Relaxed structures from a DFT study of these cases:
- In on Si's site with added H near the interface of SiO2 on Si0.75Ge0.25(001) strained to Si
- In on Si's site near the interface of SiO2 on Si0.75Ge0.25(001) strained to Si

They can include metastable forms and reference structures, such as a clean host or a free molecule. Learned potentials proposed many of the starting structures, and made any amorphous part.

A periodic cell (Ge20H7InO69Si112, charge -2), relaxed in r2SCAN:
209
Lattice="10.8886 0 0 0 10.8886 0 0.5327 0.1803 30.2467" pbc="T T T"
O 2.814 8.192 0.122
O 8.335 2.703 0.223
Si 1.655 7.102 0.582
Si 3.93 9.316 0.613
Si 1.273 1.277 0.713
Si 4.389 4.118 0.652
Si 7.447 7.372 0.733
Si 9.134 9.096 0.721
Si 7.248 1.572 0.751
Si 9.448 3.77 0.824
Si 2.797 5.415 1.839
Si 8.319 5.515 1.935
Si 0.09 8.2 1.938
Si 5.576 8.196 1.917
Si 2.823 0.03 1.953
Si 5.681 2.765 2.041
Si 8.284 10.842 2.068
Si 0.045 2.606 2.174
Si 4.199 6.77 3.237
Si 4.215 1.391 3.303
Si 1.496 4.067 3.31
Si 9.698 6.795 3.339
Si 1.466 9.541 3.32
Si 7.004 4.14 3.374
Si 6.849 9.54 3.383
Si 9.608 1.262 3.498
Si 2.864 8.159 4.63
Si 2.875 2.745 4.684
Ge 0.129 5.408 4.737
Ge 5.529 5.43 4.707
Si 8.296 8.167 4.673
Si 8.306 2.739 4.756
Ge 0.119 10.802 4.815
Ge 5.506 10.898 4.766
Ge 1.52 1.377 6.117
Si 9.655 4.048 6.148
Si 4.192 4.06 6.125
Ge 1.529 6.823 6.107
Ge 6.944 6.815 6.101
Si 4.152 9.483 6.112
Ge 6.93 1.392 6.156
Si 9.608 9.447 6.157
Si 5.544 2.74 7.526
Si 11.013 2.712 7.51
Si 2.865 5.426 7.502
Si 8.286 5.406 7.487
Si 10.997 8.136 7.515
Si 5.549 8.164 7.478
Si 8.292 10.85 7.509
Si 2.839 10.853 7.501
Si 4.183 1.354 8.84
Si 9.627 6.766 8.843
Si 9.641 1.348 8.852
Si 1.511 4.045 8.851
Si 6.943 4.06 8.883
Si 4.206 6.811 8.855
Si 1.478 9.501 8.867
Si 6.918 9.488 8.853
Si 2.875 2.712 10.232
Si 8.301 2.686 10.243
Ge 10.975 5.366 10.211
Si 8.287 8.131 10.206
Si 2.869 8.178 10.231
Ge 5.52 10.853 10.216
Ge 5.556 5.431 10.256
Ge 10.991 10.868 10.258
Ge 6.898 1.329 11.646
Si 9.653 3.998 11.647
Ge 1.49 6.775 11.568
Si 9.609 9.469 11.596
Ge 1.547 1.353 11.67
Si 4.207 4.036 11.651
Ge 6.962 6.794 11.685
Si 4.174 9.541 11.675
Si 10.997 8.14 12.899
Si 11.05 2.699 13.042
Si 8.309 5.32 12.997
Si 2.832 5.403 12.966
Si 5.556 8.219 13.008
Si 8.227 10.766 12.986
Si 5.527 2.68 13.064
Si 2.883 10.899 13.141
Si 9.635 1.234 14.231
Si 4.151 6.837 14.239
Si 6.974 3.977 14.336
Si 1.428 9.422 14.271
Si 1.579 4.044 14.41
Si 4.206 1.426 14.548
Si 6.868 9.521 14.489
In 9.633 6.812 14.593
H 6.913 6.755 15.046
Ge 5.826 5.712 15.545
Si 8.411 2.629 15.637
Si 10.886 10.682 15.586
Si 2.806 8.135 15.653
Si 3.111 3.031 15.922
Ge 0.317 5.327 15.947
Ge 5.602 10.965 15.92
Si 8.11 8.247 16.017
O 1.088 0.793 16.32
Si 10.111 3.534 16.99
Si 4.372 4.701 17.046
Si 4 9.576 17.047
Si 7.366 1.217 17.173
Si 1.915 6.555 17.156
Si 9.374 9.762 17.152
Si 0.868 1.948 17.427
O 2.359 2.619 17.378
O 8.469 0.137 17.744
O 3.236 5.714 17.672
Ge 6.883 7.151 17.743
H 3.032 10.479 17.734
H 9.607 3.865 18.34
O 5.205 4.118 18.318
O 10.099 9.021 18.448
O 6.921 2.121 18.466
O 1.207 7.231 18.473
Si 5.331 8.596 18.671
O 0.492 1.198 18.824
Si 6.442 3.506 19.146
Si 10.731 7.718 19.183
O 9.699 6.462 19.276
O 7.662 4.553 19.371
Si 8.1 6.144 19.519
O 5.816 9.963 19.5
O 4.578 7.682 19.836
Si 10.989 1.281 20.375
O 5.853 3.139 20.604
O 9.388 1.213 20.705
O 11.153 8.21 20.682
O 0.669 2.686 20.919
Si 5.635 10.47 21.013
O 4.63 0.838 21.148
O 7.931 6.415 21.149
O 0.756 10.86 21.093
O 3.269 3.051 21.234
Si 4.561 7.753 21.437
Si 4.722 2.416 21.479
O 1.621 5.052 21.645
Si 10.979 9.487 21.645
O 7.069 10.966 21.559
Si 8.63 0.295 21.813
Si 1.796 3.427 21.789
O 3.053 7.387 21.905
O 5.02 9.246 21.902
O 9.386 9.752 21.864
O 5.539 6.673 22.144
Si 7.038 6.172 22.462
Si 2.34 6.129 22.611
O 7.03 4.607 22.924
O 5.194 2.634 23.021
O 0.777 9.18 23.077
O 8.764 1.006 23.263
O 1.544 2.906 23.3
O 3.486 5.275 23.381
O 1.317 6.682 23.733
O 7.578 7.039 23.73
Si 6.224 3.556 23.855
H 2.038 3.294 24.028
Si 0.631 8.059 24.22
O 9.976 7.743 24.484
Si 8.099 1.224 24.705
O 7.205 2.574 24.688
O 5.376 4.417 24.942
Si 3.94 5.142 24.91
Si 8.55 7.25 24.994
O 7.205 10.805 25.121
O 2.779 4.204 25.558
O 4.028 6.599 25.592
O 1.295 8.585 25.584
O 9.316 1.443 25.751
O 8.704 5.832 25.782
O 5.458 8.842 25.943
O 7.989 8.404 25.995
H 2.779 10.595 26.015
Si 6.894 9.588 26.154
O 0.745 2.708 26.371
Si 4.55 7.695 26.662
Si 2.126 9.452 26.662
Si 2.017 3.585 26.837
Si 10.148 2.248 26.867
O 9.348 3.619 27.221
Si 8.944 5.193 27.247
O 3.264 8.457 27.289
O 3.072 2.633 27.601
O 6.91 10.243 27.637
O 5.226 4.192 27.665
O 1.594 4.822 27.775
O 5.404 6.869 27.775
O 1.115 10.008 27.798
O 5.338 1.482 27.966
O 10.142 6.043 27.962
O 10.348 1.211 28.101
O 7.569 5.336 28.074
Si 4.528 2.847 28.264
Si 5.99 5.466 28.345
Si 6.129 0.272 28.714
Si 0.565 5.546 28.785
Si 11.01 10.788 28.806
O 9.9 9.751 29.38
O 1.375 6.751 29.487
H 7.694 7.328 29.542
O 5.088 10.217 29.517
O 7.204 0.974 29.681
O 10.938 4.447 29.84
H 2.319 2.384 29.949
O 4.393 3.132 29.85
O 5.736 5.384 29.947
O 0.916 0.352 30.13

A periodic cell (Ge20H7InO69Si112, charge -2), relaxed in r2SCAN:
209
Lattice="10.8886 0 0 0 10.8886 0 0.5327 0.1803 30.2467" pbc="T T T"
O 2.829 8.225 0.115
O 8.348 2.733 0.221
Si 1.674 7.14 0.601
Si 3.944 9.339 0.64
Si 1.308 1.318 0.735
Si 4.413 4.139 0.677
Si 7.275 1.601 0.778
Si 7.474 7.408 0.775
Si 9.156 9.125 0.759
Si 9.453 3.796 0.851
Si 2.82 5.446 1.85
Si 5.59 8.232 1.938
Si 2.847 0.059 1.972
Si 8.339 5.54 1.964
Si 0.109 8.235 1.966
Si 5.708 2.8 2.067
Si 8.31 10.871 2.094
Si 0.057 2.631 2.184
Si 4.233 1.433 3.314
Si 1.521 4.09 3.312
Si 4.214 6.812 3.256
Si 1.492 9.575 3.343
Si 7.028 4.177 3.405
Si 9.718 6.83 3.358
Si 6.872 9.57 3.401
Si 9.619 1.305 3.526
Si 2.885 8.195 4.64
Si 2.899 2.785 4.681
Ge 0.139 5.424 4.738
Ge 5.543 5.469 4.734
Si 8.321 8.204 4.666
Ge 5.515 0.035 4.77
Si 8.322 2.782 4.773
Ge 0.139 10.841 4.834
Ge 1.553 1.424 6.136
Si 4.202 4.091 6.141
Ge 1.544 6.85 6.109
Ge 6.981 6.869 6.125
Si 4.167 9.515 6.128
Ge 6.941 1.426 6.163
Si 9.671 4.08 6.169
Si 9.621 9.476 6.16
Si 0.139 2.751 7.52
Si 5.543 2.766 7.531
Si 2.867 5.446 7.507
Si 8.312 5.433 7.506
Si 5.563 8.213 7.489
Si 11.005 8.162 7.506
Si 2.863 10.88 7.513
Si 8.302 10.872 7.499
Si 9.649 1.377 8.828
Si 4.216 6.843 8.833
Si 4.194 1.39 8.864
Si 1.525 4.075 8.878
Si 6.959 4.078 8.87
Si 9.657 6.801 8.862
Si 1.496 9.518 8.853
Si 6.933 9.541 8.871
Si 8.311 2.703 10.209
Ge 5.531 5.424 10.223
Si 2.898 8.207 10.2
Si 8.3 8.166 10.19
Ge 10.998 10.893 10.223
Si 2.884 2.742 10.257
Ge 11.001 5.399 10.252
Ge 5.535 10.906 10.255
Si 9.643 3.997 11.631
Ge 1.582 6.802 11.6
Ge 6.932 6.82 11.618
Si 9.604 9.522 11.569
Ge 1.537 1.371 11.67
Ge 6.911 1.421 11.695
Si 4.216 4.063 11.689
Si 4.163 9.568 11.667
Si 11.079 8.263 12.822
Si 8.198 5.288 12.921
Si 11.033 2.715 13.04
Si 5.533 8.206 12.968
Si 8.252 10.811 12.97
Si 2.902 5.41 13.068
Si 2.888 10.917 13.132
Si 5.52 2.769 13.157
In 9.913 6.56 14.205
Si 9.621 1.272 14.253
Si 1.464 9.448 14.291
Si 1.593 4 14.433
Si 4.257 6.869 14.369
Si 6.861 9.519 14.378
Si 6.971 4.098 14.477
Si 4.211 1.415 14.554
Si 10.884 10.698 15.569
Si 8.394 2.65 15.687
Si 2.785 8.13 15.699
Ge 5.769 5.705 15.822
H 8.933 7.282 15.751
Ge 5.606 10.91 15.901
Si 3.053 2.933 15.963
Ge 0.301 5.271 15.973
Si 7.988 8.395 16.084
O 1.069 0.784 16.352
Si 10.092 3.509 17.057
Si 4.223 4.591 17.102
Si 3.928 9.627 17.066
Si 7.323 1.197 17.162
Si 1.851 6.537 17.175
Si 9.403 9.816 17.174
Si 0.834 1.913 17.483
O 2.329 2.562 17.456
Ge 6.746 7.147 17.635
O 3.115 5.643 17.726
H 3.008 10.582 17.741
O 8.456 0.152 17.753
H 9.635 3.861 18.417
O 5.03 4.002 18.397
O 6.8 2.039 18.465
O 1.115 7.206 18.481
O 10.029 9.007 18.468
Si 5.177 8.561 18.673
O 0.431 1.125 18.847
Si 6.328 3.423 19.142
O 7.554 4.493 19.225
O 9.561 6.456 19.194
Si 10.64 7.684 19.189
Si 7.986 6.06 19.423
O 5.86 9.821 19.516
O 4.515 7.606 19.842
Si 10.965 1.197 20.409
O 5.856 3.099 20.644
O 9.364 1.135 20.734
O 11.039 8.122 20.702
O 0.673 2.584 20.963
O 7.757 6.372 21.022
Si 5.628 10.394 21.013
O 4.65 0.786 21.095
O 0.731 10.756 21.085
O 3.265 2.976 21.27
Si 4.723 2.351 21.505
Si 4.484 7.699 21.453
O 7.056 10.866 21.581
O 1.588 4.962 21.682
Si 10.945 9.405 21.679
Si 1.792 3.341 21.837
Si 8.608 0.236 21.862
O 2.978 7.317 21.896
O 4.936 9.202 21.884
O 9.367 9.696 21.938
O 5.476 6.65 22.174
Si 6.983 6.134 22.428
Si 2.297 6.057 22.641
O 6.99 4.57 22.881
O 5.21 2.552 23.041
O 0.8 9.096 23.072
O 8.735 0.989 23.279
O 1.555 2.82 23.346
O 3.47 5.234 23.392
O 7.609 6.997 23.651
O 1.28 6.609 23.763
Si 6.218 3.524 23.859
H 2.011 3.235 24.086
Si 0.621 8.005 24.247
O 9.954 7.735 24.469
Si 8.105 1.225 24.741
O 7.226 2.584 24.698
O 5.369 4.396 24.926
Si 3.937 5.131 24.928
Si 8.526 7.228 24.966
O 7.2 10.817 25.151
O 2.776 4.209 25.584
O 4.053 6.602 25.571
O 1.281 8.541 25.599
O 9.345 1.453 25.75
O 8.683 5.821 25.763
O 7.944 8.387 25.943
O 5.434 8.866 25.962
H 2.775 10.545 25.983
Si 6.88 9.59 26.177
O 0.764 2.722 26.404
Si 4.548 7.692 26.671
Si 2.115 9.428 26.67
Si 10.162 2.259 26.887
Si 2.038 3.592 26.886
O 9.347 3.627 27.209
Si 8.961 5.205 27.243
O 3.246 8.425 27.293
O 3.112 2.638 27.615
O 5.265 4.197 27.666
O 6.93 10.235 27.66
O 1.631 4.829 27.822
O 5.417 6.869 27.767
O 1.108 10.019 27.781
O 10.184 6.053 27.909
O 5.379 1.49 27.971
O 10.35 1.219 28.111
O 7.597 5.37 28.079
Si 4.57 2.854 28.284
Si 6.016 5.476 28.36
Si 6.158 0.28 28.745
Si 0.579 5.576 28.802
Si 11.036 10.808 28.825
O 9.935 9.779 29.412
O 1.381 6.786 29.502
O 5.103 10.235 29.533
H 7.715 7.351 29.586
O 7.228 0.989 29.706
O 10.913 4.493 29.845
O 4.439 3.147 29.863
H 2.35 2.453 29.993
O 5.758 5.401 29.954
O 0.988 0.394 30.104

A periodic cell (Ge20H7InO69Si112), relaxed in r2SCAN:
209
Lattice="10.8886 0 0 0 10.8886 0 0.5327 0.1803 30.2467" pbc="T T T"
O 2.839 8.232 0.095
O 8.357 2.749 0.206
Si 1.674 7.146 0.54
Si 4.426 4.142 0.644
Si 3.957 9.355 0.576
Si 1.297 1.326 0.68
Si 7.283 1.608 0.73
Si 7.481 7.411 0.712
Si 9.172 9.129 0.71
Si 9.465 3.818 0.805
Si 2.828 5.459 1.801
Si 2.859 0.083 1.912
Si 8.349 5.563 1.921
Si 0.134 8.248 1.92
Si 5.61 8.244 1.884
Si 5.73 2.808 2.032
Si 8.333 10.891 2.043
Si 0.079 2.66 2.144
Si 4.238 6.817 3.2
Si 4.254 1.438 3.267
Si 1.533 4.12 3.274
Si 9.743 6.843 3.308
Si 1.514 9.598 3.288
Si 6.89 9.593 3.342
Si 7.045 4.193 3.361
Si 9.652 1.316 3.471
Si 2.925 2.806 4.64
Si 2.917 8.218 4.594
Si 8.351 8.234 4.626
Ge 5.552 0.064 4.723
Si 8.36 2.798 4.732
Ge 0.177 5.463 4.7
Ge 5.576 5.497 4.687
Ge 0.177 10.868 4.782
Ge 1.577 1.446 6.077
Ge 6.973 1.446 6.11
Si 4.236 4.119 6.088
Si 9.713 4.113 6.115
Ge 1.579 6.88 6.06
Ge 7.009 6.897 6.058
Si 4.209 9.546 6.073
Si 9.668 9.51 6.113
Si 8.359 5.497 7.441
Si 5.621 8.246 7.439
Si 0.195 2.788 7.471
Si 5.598 2.801 7.477
Si 2.912 5.491 7.459
Si 0.178 8.204 7.466
Si 2.904 10.928 7.454
Si 8.35 10.914 7.454
Si 4.239 1.426 8.805
Si 9.704 1.412 8.78
Si 1.57 4.12 8.831
Si 6.999 4.151 8.798
Si 9.715 6.843 8.812
Si 4.279 6.873 8.783
Si 1.556 9.565 8.811
Si 6.99 9.573 8.824
Si 8.38 2.802 10.125
Ge 5.605 0.075 10.184
Si 2.941 2.79 10.207
Ge 0.183 5.468 10.209
Ge 5.595 5.478 10.189
Si 8.357 8.194 10.163
Si 2.987 8.258 10.155
Ge 11.057 10.933 10.174
Ge 1.659 6.867 11.538
Si 9.666 9.568 11.524
Ge 1.587 1.413 11.598
Ge 6.953 1.55 11.552
Si 4.267 4.123 11.642
Si 9.695 4.082 11.576
Ge 7 6.835 11.6
Si 4.292 9.599 11.613
Si 8.287 0.095 12.804
Si 0.269 8.292 12.793
Si 8.245 5.313 12.938
Si 2.985 0.081 13.014
Si 11.112 2.802 12.951
Si 2.988 5.505 13.029
Si 5.663 8.248 12.971
Si 5.613 2.844 13.095
Si 9.671 1.394 14.133
In 9.995 6.561 14.195
Si 1.61 9.513 14.2
Si 7.012 9.671 14.272
Si 4.301 1.437 14.433
Si 1.652 4.073 14.352
Si 4.361 6.915 14.384
Si 7.018 4.118 14.534
Si 10.765 10.574 15.271
Si 8.963 9.073 15.414
Si 8.38 2.538 15.718
H 9.148 7.585 15.67
Si 2.786 8.112 15.66
Si 3.049 2.875 15.824
Ge 5.583 10.87 15.817
Ge 5.865 5.796 15.928
Ge 0.291 5.181 15.96
O 11.145 0.192 16.785
O 2.16 2.039 16.949
Si 10.084 3.395 17.042
Si 3.937 9.584 17.02
Si 4.193 4.59 17.118
Si 1.781 6.532 17.141
Si 7.198 1.069 17.199
Si 0.659 1.626 17.442
Si 8.449 9.17 17.625
H 3.021 10.584 17.628
O 3.049 5.633 17.687
Ge 6.876 7.295 17.847
O 8.015 10.728 17.938
O 6.696 2.039 18.402
H 9.632 3.788 18.393
O 4.929 3.983 18.437
O 1 7.236 18.394
O 9.701 8.793 18.614
Si 5.095 8.543 18.735
O 0.63 1.309 19.016
Si 6.232 3.378 19.171
Si 10.549 7.549 19.247
O 7.466 4.434 19.263
O 9.587 6.228 19.269
Si 7.984 5.962 19.526
O 5.697 9.838 19.566
O 4.319 7.628 19.85
Si 10.972 1.156 20.51
O 9.348 1.022 20.682
O 5.768 2.991 20.653
O 11.03 8.024 20.718
O 7.823 6.3 21.115
Si 5.562 10.338 21.101
O 0.713 10.659 21.092
O 4.577 0.712 21.255
O 0.553 2.489 21.266
O 3.184 2.903 21.312
Si 4.41 7.636 21.468
Si 4.646 2.293 21.577
O 7.029 10.789 21.58
Si 10.923 9.315 21.694
Si 8.589 0.157 21.839
O 1.534 4.882 21.814
O 4.924 9.104 21.949
O 9.342 9.613 21.939
Si 1.753 3.265 21.997
O 2.924 7.252 21.959
O 5.444 6.545 22.056
Si 6.937 6.079 22.452
Si 2.274 5.991 22.729
O 6.968 4.517 22.888
O 5.153 2.547 23.094
O 0.774 9.008 23.091
O 8.74 0.949 23.236
O 3.498 5.194 23.428
O 1.66 2.758 23.522
O 7.468 6.971 23.699
Si 6.209 3.485 23.886
O 1.294 6.549 23.881
H 2.167 3.198 24.212
Si 0.565 7.936 24.278
O 9.89 7.637 24.4
Si 8.129 1.188 24.704
O 7.23 2.533 24.689
O 5.409 4.379 24.974
Si 3.977 5.111 24.958
Si 8.467 7.181 24.957
O 7.237 10.775 25.121
O 2.824 4.188 25.623
O 4.082 6.592 25.577
O 9.373 1.435 25.709
O 8.632 5.771 25.748
O 1.14 8.504 25.663
H 2.71 10.486 25.871
O 7.946 8.348 25.961
O 5.437 8.875 25.966
Si 6.899 9.57 26.158
O 0.76 2.733 26.428
Si 2.074 9.405 26.632
Si 4.548 7.701 26.662
Si 10.154 2.248 26.861
Si 2.044 3.584 26.899
O 9.317 3.598 27.208
Si 8.936 5.175 27.221
O 3.225 8.422 27.256
O 3.098 2.621 27.65
O 6.96 10.24 27.635
O 5.234 4.219 27.675
O 1.656 4.843 27.819
O 5.411 6.894 27.783
O 1.152 10.051 27.792
O 5.402 1.511 27.942
O 10.169 6.031 27.874
O 10.328 1.212 28.098
O 7.589 5.36 28.089
Si 4.569 2.856 28.271
Si 6.008 5.493 28.346
Si 6.175 0.29 28.691
Si 0.576 5.589 28.754
Si 11.031 10.812 28.794
O 9.939 9.757 29.372
O 1.355 6.816 29.464
H 7.745 7.361 29.52
O 5.112 10.247 29.482
O 7.236 0.984 29.681
O 10.936 4.512 29.824
H 2.338 2.439 29.922
O 4.457 3.128 29.865
O 5.762 5.418 29.95
O 0.929 0.397 30.12

A periodic cell (Ge20H7InO69Si112), relaxed in r2SCAN:
209
Lattice="10.8886 0 0 0 10.8886 0 0.5327 0.1803 30.2467" pbc="T T T"
O 2.821 8.196 0.129
O 8.338 2.708 0.228
Si 4.404 4.119 0.638
Si 1.659 7.105 0.572
Si 3.939 9.32 0.609
Si 1.283 1.283 0.7
Si 7.258 1.57 0.747
Si 7.456 7.378 0.734
Si 9.145 9.102 0.726
Si 9.449 3.78 0.817
Si 2.812 5.422 1.831
Si 2.834 0.042 1.948
Si 8.326 5.525 1.938
Si 0.103 8.21 1.939
Si 5.587 8.205 1.918
Si 5.695 2.774 2.039
Si 8.301 10.852 2.073
Si 0.056 2.617 2.163
Si 4.212 6.779 3.237
Si 4.226 1.404 3.298
Si 1.509 4.077 3.301
Si 9.711 6.806 3.336
Si 1.48 9.556 3.319
Si 7.013 4.154 3.377
Si 6.861 9.551 3.381
Si 9.624 1.278 3.498
Si 2.881 8.177 4.629
Si 2.89 2.761 4.681
Ge 0.144 5.421 4.728
Ge 5.545 5.449 4.72
Si 8.313 8.183 4.67
Si 8.323 2.758 4.757
Ge 0.138 10.823 4.818
Ge 5.519 10.913 4.758
Ge 1.539 1.398 6.123
Ge 6.94 1.408 6.146
Si 4.202 4.075 6.129
Si 9.675 4.069 6.147
Ge 1.541 6.837 6.096
Ge 6.969 6.84 6.11
Si 4.17 9.505 6.11
Si 9.624 9.466 6.154
Si 0.148 2.742 7.514
Si 5.559 2.753 7.524
Si 2.871 5.446 7.499
Si 8.316 5.429 7.497
Si 5.572 8.198 7.481
Si 11.019 8.154 7.506
Si 2.865 10.878 7.506
Si 8.306 10.873 7.498
Si 9.658 1.369 8.836
Si 4.225 6.83 8.835
Si 4.202 1.381 8.858
Si 1.529 4.073 8.872
Si 6.96 4.077 8.872
Si 9.669 6.788 8.857
Si 1.499 9.517 8.857
Si 6.933 9.536 8.864
Si 8.319 2.703 10.227
Ge 5.553 5.434 10.232
Si 2.907 8.201 10.213
Si 8.312 8.164 10.189
Ge 11.021 10.902 10.231
Si 2.898 2.743 10.257
Ge 11.017 5.402 10.257
Ge 5.547 10.906 10.255
Si 9.658 4.006 11.638
Ge 1.585 6.8 11.603
Ge 6.948 6.824 11.621
Si 9.622 9.527 11.56
Ge 1.554 1.376 11.672
Ge 6.913 1.413 11.692
Si 4.231 4.071 11.686
Si 4.183 9.568 11.67
Si 11.088 8.263 12.831
Si 8.216 5.307 12.932
Si 11.06 2.721 13.048
Si 5.56 8.21 12.978
Si 8.267 10.826 12.971
Si 2.919 5.429 13.07
Si 2.903 10.929 13.14
Si 5.547 2.774 13.16
In 9.927 6.565 14.236
Si 9.636 1.286 14.257
Si 1.472 9.458 14.295
Si 1.617 4.012 14.439
Si 4.277 6.879 14.377
Si 6.886 9.528 14.388
Si 6.986 4.115 14.487
Si 4.235 1.415 14.569
Si 10.907 10.722 15.582
Si 8.412 2.668 15.696
Si 2.8 8.144 15.698
Ge 5.791 5.725 15.833
H 9.002 7.336 15.774
Ge 5.632 10.914 15.91
Si 3.081 2.945 15.978
Ge 0.327 5.273 15.982
Si 8.016 8.417 16.103
O 1.097 0.827 16.322
Si 10.112 3.518 17.07
Si 4.245 4.608 17.117
Si 3.944 9.639 17.064
Si 7.341 1.214 17.171
Si 1.867 6.556 17.182
Si 9.427 9.842 17.197
Si 0.855 1.919 17.493
O 2.347 2.579 17.457
Ge 6.771 7.161 17.642
O 3.133 5.663 17.72
H 3.021 10.607 17.713
O 8.483 0.184 17.757
H 9.648 3.886 18.421
O 5.049 4.028 18.406
O 6.799 2.057 18.453
O 1.127 7.228 18.472
O 10.048 9.023 18.477
Si 5.187 8.571 18.676
O 0.444 1.097 18.827
Si 6.343 3.437 19.153
O 7.576 4.501 19.208
O 9.579 6.47 19.183
Si 10.657 7.698 19.202
Si 8.012 6.062 19.432
O 5.869 9.834 19.499
O 4.522 7.608 19.826
Si 10.984 1.191 20.4
O 5.878 3.105 20.648
O 9.384 1.133 20.721
O 11.059 8.127 20.709
O 0.698 2.591 20.909
O 7.775 6.37 21.021
Si 5.641 10.4 21.006
O 4.665 0.793 21.081
O 0.753 10.757 21.083
O 3.283 2.988 21.246
Si 4.491 7.699 21.443
Si 4.734 2.355 21.502
O 7.074 10.866 21.559
O 1.597 4.967 21.655
Si 10.965 9.413 21.69
Si 1.804 3.346 21.805
Si 8.623 0.239 21.853
O 2.985 7.32 21.881
O 4.95 9.202 21.866
O 9.385 9.702 21.936
O 5.484 6.643 22.149
Si 6.987 6.129 22.425
Si 2.304 6.056 22.623
O 6.996 4.567 22.878
O 5.212 2.551 23.038
O 0.811 9.099 23.084
O 8.735 0.998 23.267
O 1.553 2.811 23.306
O 3.478 5.23 23.372
O 7.604 6.998 23.644
O 1.292 6.604 23.75
Si 6.222 3.522 23.857
H 2.016 3.211 24.049
Si 0.626 7.992 24.243
O 9.96 7.712 24.459
Si 8.096 1.216 24.727
O 7.224 2.579 24.701
O 5.371 4.397 24.923
Si 3.934 5.12 24.909
Si 8.529 7.218 24.954
O 7.19 10.804 25.127
O 2.776 4.184 25.558
O 4.031 6.585 25.571
O 1.274 8.515 25.61
O 9.329 1.423 25.752
O 8.673 5.807 25.753
O 7.951 8.377 25.935
O 5.433 8.843 25.938
H 2.755 10.54 25.979
Si 6.877 9.572 26.145
O 0.753 2.698 26.383
Si 4.542 7.679 26.654
Si 2.113 9.413 26.663
Si 2.028 3.57 26.85
Si 10.153 2.239 26.87
O 9.345 3.609 27.208
Si 8.948 5.184 27.223
O 3.254 8.425 27.294
O 3.092 2.619 27.602
O 6.92 10.213 27.636
O 5.249 4.18 27.658
O 1.62 4.808 27.793
O 5.41 6.857 27.758
O 1.113 9.993 27.795
O 10.163 6.035 27.91
O 5.366 1.473 27.963
O 10.35 1.208 28.11
O 7.588 5.344 28.075
Si 4.551 2.836 28.259
Si 6.006 5.46 28.334
Si 6.148 0.257 28.709
Si 0.57 5.55 28.766
Si 11.018 10.784 28.804
O 9.908 9.752 29.391
O 1.37 6.757 29.485
H 7.706 7.333 29.544
O 5.098 10.213 29.517
O 7.22 0.953 29.689
O 4.415 3.124 29.848
O 10.922 4.468 29.831
H 2.33 2.396 29.943
O 5.748 5.386 29.938
O 0.933 0.349 30.127
